Within transition-state theory on rev-vdW-DF2//r²SCAN+rVV10 (no better than guessing on published processes), the initial uptake of MoOF4 after the inhibitor butanethiol (100 Pa; a layer with a one-molecule gap in each cell wherever it stays) on bare TiN(100) against amorphous SiO<sub>2</sub> terminated by 4.1 OH per nm² (partial pressure of the precursor: 10 Pa) (remark: this method missed its lab check on sticking probabilities; first steps on ideal surfaces, not a film's selectivity; one patch of a glass that a learned potential made; the limits are for a further step that takes 1 s or no time; the slab has a lower form; this approach missed its lab check on selectivity; uptake on TiN(100) is rough) is found to have a lower-bound estimate of the decadic logarithm of the uptake-rate ratio of TiN(100) to SiO<sub>2</sub> at 250 °C of -2.7, a lower-bound estimate of the decadic logarithm of the uptake-rate ratio of TiN(100) to SiO<sub>2</sub> at 400 °C of -5.1, a lower-bound estimate of the decadic logarithm of the uptake-rate ratio of TiN(100) to SiO<sub>2</sub> at 550 °C of -6.6, an upper limit of the base-10 logarithm of the uptake rate on TiN(100) relative to SiO<sub>2</sub> at 250 °C of 0.2, an upper limit of the base-10 logarithm of the uptake rate on TiN(100) relative to SiO<sub>2</sub> at 400 °C of 0.4 and an upper limit of the base-10 logarithm of the uptake rate on TiN(100) relative to SiO<sub>2</sub> at 550 °C of 0.5.